Q: What does PET-OMat, harmonic, on a structure that the potential relaxed and DFT didn't give for intermetallic CaMg2In (space group Fm-3m, No. 225)?
A: The lowest zone-center optical phonon frequency (MLIP, imaginary shown as negative) is 108 cm-1, the highest Γ-point phonon frequency without LO-TO splitting (machine-learning potential) is 226 cm-1, the lowest cell-doubling zone-boundary phonon frequency (MLIP, imaginary modes shown as negative) is 25 cm-1, the largest imaginary phonon frequency from a machine-learning potential (given as negative, 0 if none) is 0 cm-1, the maximum phonon frequency (machine-learning potential) is 231 cm-1 and the mean phonon frequency ⟨ω⟩ (MLIP) is 138 cm-1.

Task: estimate the PBE result for the hafnium vanadium aluminum silicide HfVAl5Si (space group Pmm2, No. 25).
Answer: lowest plasma frequency ωp along any direction 1.75 eV, ħω_p (largest principal component) 2.19 eV, rms Fermi velocity 2.77 10⁵ m/s, resistivity–mean free path product 38.2 10⁻¹⁶ Ω m², ρλ along the best axis 30.6 10⁻¹⁶ Ω m² and product of bulk resistivity and mean free path along the least favourable axis 49.8 10⁻¹⁶ Ω m²

Task: estimate the r²SCAN result for NbBO4 (space group I41/amd).
Answer: high-frequency dielectric constant ε∞ 5.47, wavenumber of the lowest optical phonon at the Γ point 150 cm-1, highest optical phonon frequency for q → 0 including the nonanalytic term 1143 cm-1 and mean polar phonon frequency 374 cm-1

Task: estimate the r²SCAN result for NiH (space group Fm-3m).
Answer: ρph(300 K) along the most conductive axis 5.06 micro-ohm cm, electrical resistivity anisotropy ratio (max/min) 1.00, r2SCAN electron-phonon resistivity at 77 K in the Ziman approximation 0.35 micro-ohm cm, temperature coefficient of the phonon-limited resistivity at 300 K in r2SCAN 0.57 % per K, Drude relaxation time at 300 K (r2SCAN) 28.4 fs and Drude plasma frequency calculated with r2SCAN 5.84 eV

Task: estimate the r²SCAN result for the osmium phosphide OsP (space group Pnma, No. 62).
Answer: net magnetic moment μ 0.00 Bohr magnetons per atom

Task: estimate the r2SCAN+rVV10 result for BiTeIO6 (space group P21, No. 4).
Answer: net magnetic moment μ 0.00 Bohr magnetons per atom

Task: estimate the r2SCAN+rVV10 result for the barium indium selenide BaIn2Se (space group P4/mmm, No. 123).
Answer: planar-surface αs 33 %, Q_LSP (−ε′/ε″) at 633 nm 0.97, optical reflectance for 633 nm light 71 %, visible light transmittance of a film 10 nm thick 49 % and polarization contrast in reflectance at 633 nm 28 points

Q: What does r²SCAN give for the titanium rhenium silicide TiReSi (space group P-62m, No. 189)?
A: The theoretical band gap Eg is 0.00 eV.

Task: estimate the Boltzmann equation in PET-MAD, on a structure that the potential relaxed and DFT didn't result for the potassium copper vanadium sulfide KCu2VS4 (space group Ama2, No. 40) (temperature: 300).
Answer: ratio of coherences' conductivity κC to total lattice thermal conductivity at 300 K (Boltzmann equation, machine-learned force field) 24 %, four-phonon scattering rate normalized to the total rate for heat-carrying phonons at 300 K (BTE with MLP force constants) 21 % and phonon MFP at 50% of cumulative κL at 300 K from the Boltzmann transport equation with an MLIP 5.2 nm

Q: What does a thermal average over PBEsol's bands (fitted to HSE06's) give for β-GaSe (space group P63/mmc) (carriers: electrons)?
A: The HSE06 conductivity effective mass of electrons is 0.268 m_e.

Task: estimate the r²SCAN result for the sodium thallium platinum selenide Na3TlPt2Se4 (space group P21, No. 4).
Answer: theoretical min. direct gap 1.40 eV

Task: estimate the r²SCAN result for intermetallic SrPd2Ag3 (space group Amm2, No. 38).
Answer: Drude plasma frequency calculated with r2SCAN 5.00 eV, electrical resistivity of a square nanowire 8 nm wide at 300 K (r2SCAN) 21.4 micro-ohm cm, r2SCAN electron-phonon resistivity at 77 K in the Ziman approximation 1.45 micro-ohm cm, temperature coefficient of the phonon-limited resistivity at 300 K in r2SCAN 0.34 % per K, Drude transport lifetime τtr at T = 300 K 28.0 fs and ratio of the largest to the smallest principal resistivity calculated with r2SCAN 1.44

Task: estimate the r2SCAN+rVV10 result for the bismuth telluride Bi2Te3 (space group Immm, No. 71).
Answer: mass per unit volume 7.42 g/cm3 and atomisation energy per atom 2.69 eV atom⁻¹
Experimentally, Bi2Te3 (R-3m) has a density of 7.5 g/cm³ (solid at its melting point) and a cohesive energy of 2.34 eV per atom (heats of formation).

Q: What does HSE06 give for ordered Hg0.5Zn0.5I2 (space group P21/m, No. 11)?
A: The theoretical band gap Eg is 2.41 eV.

Task: estimate the r²SCAN result for ZrP2O6 (space group R-3, No. 148).
Answer: volume 15.3 Å³ per atom

Q: What does an optimally tuned hybrid (PBE-based) give for Rb6ZnTe4 (space group P63mc)?
A: The tuned fraction of short-range exact exchange is 43.8 % and the ⟨r²⟩ − ⟨r⟩² of the Wannier function used for tuning is 3.22 Å².